diamond (carbon), Br on a lattice site, charge +1, no free-carrier scattering, 1e20 defects/cm³ by PBEsol (partly with r2SCAN force constants) + T-matrix and Boltzmann transport (remark: the same calculation in r2SCAN missed its lab check on dopants that give free carriers; from a small supercell, whose images affect the defect strongly; the force constants are rough) → mode-averaged phonon-defect scattering rate at 4 THz with only the interatomic force constants (IFCs) perturbed 1.6 ns⁻¹, mode-averaged phonon-defect scattering rate at 6 THz with only the interatomic force constants (IFCs) perturbed 11 ns⁻¹, mode-averaged phonon-defect scattering rate at 8 THz with only the interatomic force constants (IFCs) perturbed 54 ns⁻¹, mode-averaged phonon-defect scattering rate at 12 THz with only the interatomic force constants (IFCs) perturbed 240 ns⁻¹, mode-averaged phonon-defect scattering rate at 16 THz with only the interatomic force constants (IFCs) perturbed 150 ns⁻¹, mode-averaged phonon-defect scattering rate at 24 THz with only the interatomic force constants (IFCs) perturbed 98 ns⁻¹